DFT results

clean m-ZrO₂(1̄11), Ti atom (bonded to 4 Cl, and to O of the surface) of intact adsorbed TiCl4, adsorbed at a surface density of 0.75 × 10¹⁴ per cm²
functional: r2SCAN+rVV10
minimum bond distance r_min(Ti–Cl): 2.19 Å
max. Ti-Cl bond distance: 2.54 Å
titanium–oxygen bond distance to the surface: 1.74 Å
perpendicular height above the outermost heavy atom of the adsorbate-free substrate: 1.6 Å

bare bixbyite In2O3(111), Ti atom (in Cl3Ti; bonded to 3 Cl, and to 3 O of the surface) of reacted TiCl4 (split into Cl3Ti (on In and O) and Cl (on In)), coverage 0.56 per nm²
functional: r2SCAN+rVV10
remark: other products may be lower
minimum bond distance r_min(Ti–Cl): 2.20 Å
max. Ti-Cl bond distance: 2.52 Å
shortest adsorbate–surface Ti–O distance: 1.82 Å
length of the longest bond from titanium to surface oxygen: 2.46 Å
perpendicular height above the outermost heavy atom of the adsorbate-free substrate: 1.0 Å